First-principles data

O-vacancy defect with 2 added H near the interface of amorphous SiO2 on amorphous InGaZnO4, model 2, 1.7 Å into the amorphous SiO2 from interface 1 by r2SCAN (remark: one site in one model; includes a wider rearrangement of the stack; the passivant doesn't stay bonded at the defect; its depth differs with its charge; not checked against measurements) => total binding energy with respect to 2 isolated H atoms (positive = stable), with the charge state held at +2 6.09 eV
CF2 on clean W(110), coverage 0.88 per nm², intact by r²SCAN+rVV10 (remark: this method missed its lab check; at best metastable, as a reacted form is lower in r2SCAN+rVV10) => adsorbate binding energy Eb (more negative = stronger binding) -2.79 eV
amorphous In-Zn-O with In:Zn = 1:5, Zn atom (with a share of the trapped electrons; neighbours O at 1.95, 1.97 and 1.99 Å; nearest metal Zn at 2.63 Å; 2.49 Å from the defect) at interstitial H (charge -1; as a hydroxyl; nearest metals Zn at 2.4 Å, Zn at 2.5 Å, Zn at 2.5 Å, Zn at 2.6 Å and Zn at 2.7 Å) by LAK on r²SCAN geometries (remark: such values missed their lab check; a learned potential made the glass; metals trap two of the electrons, and in HSE06 such forms are almost never as stable as charge +1; includes a lasting rearrangement of the glass; the sign means little, as η is near 1) => ⁶⁷Zn quadrupolar coupling constant C_Q 7.8 MHz, EFG tensor asymmetry 0.89
OH-covered monoclinic HfO2(-111) (2.3 terminal OH nm⁻², 2.3 bridging OH nm⁻²), loss peak (mostly the O-H stretch of hydrogen-bonded OH bonded to two Hf; the lower in wavenumber of 2 such) in the infrared difference spectrum (after less before, reacting groups only, field normal to the surface, 20 cm-1 line width) of the step (O)2HfCl2* + H2O → (O)2HfCl(OH)* + HCl (earlier: HfCl4 binds at O-H and loses Cl as HCl, then the grafted group loses Cl as HCl to another O-H), 1.3 nm² cell by r²SCAN+rVV10 (remark: not checked against measurements; the product may have lower forms) => IIR lost per cell (one line of equal height) 26 km/mol